DFT results

Compound & Space group & expt. & Theory & Result \\
\hline
NbCrTe5 & P21/m, no. 11 & - & r²SCAN+rVV10 & calculated density 6.74 g cm⁻³; formation energy ΔEcp relative to the most competing phases 3 meV atom⁻¹; cohesive energy of the solid 3.72 eV atom⁻¹; DOS at the Fermi level 0.16 per eV per atom \\
GaPdBa2 & R3m, no. 160 & - & rev-vdW-DF2 & calculated density 5.04 g cm⁻³; formation energy ΔEcp relative to the most competing phases 6 meV atom⁻¹; DOS at the Fermi level 1.10 per eV per atom \\
InSb2Se & P4/mmm, no. 123 & - & r²SCAN+rVV10 & calculated density 6.74 g cm⁻³; formation energy ΔEcp relative to the most competing phases 118 meV atom⁻¹; cohesive energy of the solid 2.94 eV atom⁻¹; DOS at the Fermi level 0.47 per eV per atom \\
half-Heusler BiNiHo & - & - & r²SCAN & calculated density 10.92 g cm⁻³; formation energy ΔEcp relative to the most competing phases -49 meV atom⁻¹ \\
Ti2Na2Sb2O & I4/mmm, no. 139 & - & r²SCAN & calculated density 4.65 g cm⁻³; formation energy ΔEcp relative to the most competing phases -47 meV atom⁻¹; cohesive energy of the solid 4.03 eV atom⁻¹; DOS at the Fermi level 0.14 per eV per atom \\
Pd2La2O7 & Fd-3m, no. 227 & - & r²SCAN+rVV10 & calculated density 6.96 g cm⁻³; formation energy ΔEcp relative to the most competing phases -34 meV atom⁻¹; cohesive energy of the solid 5.46 eV atom⁻¹ \\
Na6ScTa3Si6O24 & P1 & - & r²SCAN+rVV10 & calculated density 4.18 g cm⁻³; formation energy ΔEcp relative to the most competing phases 38 meV atom⁻¹; cohesive energy of the solid 6.28 eV atom⁻¹ \\
HgTe & F-43m & density = 8.081 g/cm³ (single crystal, 290 K) & r²SCANh & calculated density 7.75 g cm⁻³; formation energy ΔEcp relative to the most competing phases -234 meV atom⁻¹ \\
ordered Zr0.9375Ti0.0625O2 & P1, no. 1 & - & r²SCAN0 & calculated density 6.07 g cm⁻³; formation energy ΔEcp relative to the most competing phases 25 meV atom⁻¹ \\
Cu4MnTe4 & I-42m & - & r²SCAN & calculated density 6.48 g cm⁻³; formation energy ΔEcp relative to the most competing phases 18 meV atom⁻¹; cohesive energy of the solid 3.28 eV atom⁻¹; DOS at the Fermi level 0.47 per eV per atom \\
GaRhZr & P-62m, no. 189 & - & r²SCAN & calculated density 8.63 g cm⁻³; formation energy ΔEcp relative to the most competing phases -27 meV atom⁻¹; cohesive energy of the solid 5.56 eV atom⁻¹; DOS at the Fermi level 0.51 per eV per atom \\
MnCo2Ga4 & P4/mmm & - & r²SCAN & calculated density 7.85 g cm⁻³; formation energy ΔEcp relative to the most competing phases 31 meV atom⁻¹; cohesive energy of the solid 3.62 eV atom⁻¹; DOS at the Fermi level 0.34 per eV per atom \\